Simulation summary

Task: estimate the r2SCAN+rVV10 result for C14H14CdO8 (P-1).
Answer: H–O nearest-neighbor distance 0.97 Å, H–C nearest-neighbor distance 1.08 Å, C–O nearest-neighbor distance 1.24 Å, smallest carbon–carbon separation d_min 1.37 Å and Cd–O nearest-neighbor distance 2.28 Å

Q: What does r²SCAN give for Ca2Rh4ZnSb3 (P-4m2)?
A: The Rh–Sb nearest-neighbor distance is 2.54 Å, the Rh–Zn nearest-neighbor distance is 2.57 Å and the Ca–Rh nearest-neighbor distance is 3.29 Å.

Task: estimate the r²SCAN result for intermetallic TaNb2Pd (P4mm).
Answer: smallest niobium–niobium separation d_min 2.79 Å, Ta–Nb nearest-neighbor distance 2.81 Å and Ta–Pd nearest-neighbor distance 2.82 Å

Q: What does r²SCAN give for calcium copper nitride (Ca6Cu16N) (Im-3m)?
A: The Ca–N nearest-neighbor distance is 2.39 Å and the smallest copper–copper separation d_min is 2.49 Å.

Task: estimate the r²SCAN result for dysprosium cobalt silicide (Dy2Co3Si5) (C2/c).
Answer: Co–Si nearest-neighbor distance 2.24 Å and Dy–Si nearest-neighbor distance 2.84 Å

Task: estimate the r²SCAN result for zirconium titanium gold carbide (ZrTi2AuC) (P4/mmm).
Answer: Ti–C nearest-neighbor distance 2.10 Å, Zr–C nearest-neighbor distance 2.24 Å and Zr–Au nearest-neighbor distance 2.97 Å

Q: What does r²SCAN give for La3Ga4AmO12 (Pm)?
A: The Ga–O nearest-neighbor distance is 1.97 Å, the Am–O nearest-neighbor distance is 2.37 Å and the La–O nearest-neighbor distance is 2.42 Å.

Task: estimate the r²SCAN result for lithium lanthanum indium silicide (Li3La3InSi2) (P-62m).
Answer: Li–In nearest-neighbor distance 2.93 Å, Li–Si nearest-neighbor distance 2.93 Å and La–Si nearest-neighbor distance 3.16 Å

Task: estimate the r²SCAN result for radium magnesium fluoride (RaMgF4) (Cmc21).
Answer: Mg–F nearest-neighbor distance 1.93 Å and Ra–F nearest-neighbor distance 2.70 Å

Q: What does r²SCAN give for intermetallic Ca5LaAu6 (Cmmm)?
A: The Ca–Au nearest-neighbor distance is 3.12 Å and the La–Au nearest-neighbor distance is 3.15 Å.

Task: estimate the r²SCAN result for lithium mercury sulfide (Li2HgS2) (C2/m).
Answer: Hg–S nearest-neighbor distance 2.31 Å and Li–S nearest-neighbor distance 2.42 Å

Task: estimate the r2SCAN+U result for zinc iron vanadium oxide (ZnFe2V3O11) (P-1).
Answer: V–O nearest-neighbor distance 1.64 Å, Fe–O nearest-neighbor distance 1.89 Å and Zn–O nearest-neighbor distance 1.90 Å

Task: estimate the r2SCAN+U result for indium tungsten oxide (In2WO4) (P-3m1).
Answer: W–O nearest-neighbor distance 1.78 Å and In–O nearest-neighbor distance 2.22 Å

Task: estimate the r²SCAN result for lanthanum platinum silicide (La3Pt7Si4) (C2/m).
Answer: Pt–Si nearest-neighbor distance 2.44 Å, La–Pt nearest-neighbor distance 2.99 Å and La–Si nearest-neighbor distance 3.07 Å

Task: estimate the r²SCAN result for intermetallic ZrNiPdAl5 (I4mm).
Answer: Ni–Al nearest-neighbor distance 2.44 Å, Pd–Al nearest-neighbor distance 2.49 Å and Zr–Al nearest-neighbor distance 2.86 Å

Q: What does r2SCAN+rVV10 give for PdZrTe2 (P3m1)?
A: The Pd–Zr nearest-neighbor distance is 2.70 Å and the Pd–Te nearest-neighbor distance is 2.71 Å.

Q: What does r²SCAN give for FeCo2Al3 (P4/mmm)?
A: The Co–Al nearest-neighbor distance is 2.45 Å and the Fe–Al nearest-neighbor distance is 2.55 Å.

Q: What does r²SCAN give for inverse Heusler Mn2NiIn?
A: The Mn–In nearest-neighbor distance is 2.68 Å and the Mn–Ni nearest-neighbor distance is 2.68 Å.

Q: What does r²SCAN give for intermetallic ZrNbCo (Ima2)?
A: The smallest cobalt–cobalt separation d_min is 2.61 Å, the Nb–Co nearest-neighbor distance is 2.62 Å and the Zr–Co nearest-neighbor distance is 2.66 Å.

Q: What does r²SCAN give for intermetallic YRh2Zn3 (Cmcm)?
A: The Rh–Zn nearest-neighbor distance is 2.51 Å and the Y–Rh nearest-neighbor distance is 2.94 Å.

Q: What does r2SCAN+rVV10 give for KAgAl2Br8 (P-3)?
A: The Al–Br nearest-neighbor distance is 2.30 Å, the Ag–Br nearest-neighbor distance is 2.84 Å and the K–Br nearest-neighbor distance is 3.81 Å.

Task: estimate the r²SCAN result for intermetallic Nb6MoRu (I4/mmm).
Answer: Nb–Mo nearest-neighbor distance 2.78 Å, Nb–Ru nearest-neighbor distance 2.78 Å and smallest niobium–niobium separation d_min 2.83 Å

Task: estimate the r²SCAN result for Sc3CuC2 (P63/mmc).
Answer: Sc–C nearest-neighbor distance 2.20 Å and Sc–Cu nearest-neighbor distance 2.91 Å

Q: What does r²SCAN give for LaCu4Al (P-6m2)?
A: The smallest copper–copper separation d_min is 2.51 Å, the Cu–Al nearest-neighbor distance is 2.52 Å and the La–Cu nearest-neighbor distance is 3.07 Å.